Simulation summary

r²SCAN run on trigonal SnNbS2 in #164 finished: formation energy from the elements = -0.90 eV atom⁻¹
r²SCAN+rVV10 run on ZrIn3 in I4/mmm finished: formation energy from the elements = -0.35 eV atom⁻¹
r²SCAN run on tetragonal Mg3Pd13Sb2 in #123 finished: formation energy from the elements = -0.49 eV atom⁻¹
r²SCAN+rVV10 run on trigonal ZnBe3Te4 in #156 finished: formation energy from the elements = -0.45 eV atom⁻¹
r²SCAN+U run on rhombohedral NaBiMoO6 in #146 finished: formation energy from the elements = -1.49 eV atom⁻¹
r²SCAN+rVV10 run on orthorhombic K3Cu3Se2S in #63 finished: formation energy from the elements = -0.80 eV atom⁻¹
r²SCAN run on cubic Rh2TiAl in #225 finished: formation energy from the elements = -1.06 eV atom⁻¹
r²SCAN run on orthorhombic Sr2Rh5B4 in #69 finished: formation energy from the elements = -0.64 eV atom⁻¹
r²SCAN run on Rb2Cu9S6 in Pmm2 finished: formation energy from the elements = -0.49 eV atom⁻¹
r²SCAN+rVV10 run on monoclinic ordered Rb0.25K0.75Se in #5 finished: formation energy from the elements = -1.08 eV atom⁻¹
r²SCAN run on orthorhombic TlMoO2(PO4) in #70 finished: formation energy from the elements = -2.07 eV atom⁻¹
r²SCAN run on trigonal ScGeSbO6 in #150 finished: formation energy from the elements = -2.32 eV atom⁻¹
r²SCAN run on rhombohedral Ca2YNi2 in #148 finished: formation energy from the elements = -0.13 eV atom⁻¹
GGA-PBEsol run on trigonal Ta2Sn2C in #164 finished: formation energy from the elements = -0.29 eV atom⁻¹
r²SCAN+rVV10 run on monoclinic CuBeBr3 in #12 finished: formation energy from the elements = -0.79 eV atom⁻¹
r²SCAN run on tetragonal RbYO2 in #122 finished: formation energy from the elements = -2.81 eV atom⁻¹
r²SCAN run on orthorhombic SmRhSb in #62 finished: formation energy from the elements = -1.11 eV atom⁻¹
r²SCAN run on trigonal Cs2TiF6 in #164 finished: formation energy from the elements = -3.55 eV atom⁻¹
r²SCAN run on rhombohedral Na3SiS3F in #160 finished: formation energy from the elements = -1.62 eV atom⁻¹
r²SCAN run on tetragonal EuAg5Cd in #119 finished: formation energy from the elements = -0.18 eV atom⁻¹
r²SCAN run on triclinic La6O8(O2) in #2 finished: formation energy from the elements = -3.46 eV atom⁻¹
r²SCAN+rVV10 run on trigonal LiTh2Te3 in #164 finished: formation energy from the elements = -1.27 eV atom⁻¹
r²SCAN run on tetragonal CsLaRh4Ge4 in #129 finished: formation energy from the elements = -0.72 eV atom⁻¹
r²SCAN run on monoclinic Cu3PO4 in #15 finished: formation energy from the elements = -1.26 eV atom⁻¹